Simulation summary

r²SCAN+rVV10 with HSE06 band edges predicts that Co on Ga's site in GaAlSb2 (P-4m2) (an ordered alloy, with the pure elements as reservoirs) (remark: not checked against measurements) has a defect formation energy at mid-gap of 1.46 eV and a favored charge state for the Fermi level at the gap center of -1 e.
r²SCAN on r²SCAN+rVV10 geometries gives the reaction Si-O + H2 → Si-H + H-O of one molecule with one Si-O bond in Zn2SiO4 in non-crystalline form (at one 1.61 Å bond picked as typical, with the attacked Si bonded to 4 O, and the leaving O to 1 Si and 2 Zn at angles of 118° and 148° to the bond) (remark: the same calculation in r2SCAN+rVV10 missed its lab check on reaction energies; a learned potential made the glass; the search is unsure in glasses with a metal; reducing the cations instead may be far more favourable; the attacked bond doesn't fully break) an E(product) − E(empty glass) − E(free molecule) of 1.31 eV.